DFT results

| compound | system | theory | remark | result |
|---|---|---|---|---|
| clean (10$\bar{1}$0) surface of AlN | C atom (in C5H2F5O2; bonded to O and 2 C, and to N of the surface) of reacted hexafluoroacetylacetone (enol) (split into C5H2F5O2 (on Al and N) and F (on Al)), at a coverage of 1.08/nm² | r2SCAN ΔSCF on r2SCAN+rVV10 geometries | its lab check passed, but had no case like this; other products may be lower | C 1s core ionization energy (relative to the vacuum level of the surface with no adsorbate, calibrated using one experimental peak) 293.01 eV |
| clean monoclinic HfO$_{2}$(001) surface | C atom (in C2H5O; bonded to 2 H, O and C) of reacted Si(OEt)4 (split into C6H15O3Si (on Hf and O) and C2H5O (on Hf)), at a coverage of 0.95/nm² | HSE06 ΔSCF on r2SCAN+rVV10 geometries | its lab check passed, but had no case like this; the surface is metastable, as it has a lower form; other products may be lower | C 1s core ionization energy (relative to the vacuum level of the surface with no adsorbate, calibrated using one experimental peak) 291.83 eV |
| (101) surface of α-cristobalite SiO$_{2}$ with a single-silanol density of 4.9 nm⁻² | C atom (in C8H19MoN2S; bonded to 3 H and C; one of 6 alike) of the adsorbed product of the step O-Mo(NtBu)2(NMe2)* + H2S → O-Mo(NtBu)2(SH)* + HNMe2 (earlier: Mo(NtBu)2(NMe2)2 binds at O-H and loses NMe2 as HNMe2), at a coverage of 0.61/nm² | r2SCAN ΔSCF on r2SCAN+rVV10 geometries | its lab check passed, but had no case like this; the product may have lower forms | C 1s core ionization energy (relative to the vacuum level of the surface with no adsorbate, calibrated using one experimental peak) 290.03 eV |
| Ru(0001) surface with a monolayer of hydrogen adsorbed at fcc hollow sites | C atom (bonded to 3 H and N; one of 3 alike) of intact adsorbed AlH3(NMe3), at a coverage of 0.99/nm² | RPBE ΔSCF on r2SCAN+rVV10 geometries | its lab check passed, but had no case like this; the hole is probably overscreened in this small cell; a charge-transfer final state, so the main line may lie higher | C 1s binding energy (referenced to the Fermi level, calibrated to one measured line) 286.98 eV |